Ta2W2As (space group P4mm, no. 99) was studied in DFT (r2SCAN), where its formation enthalpy equals -0.24 eV atom⁻¹.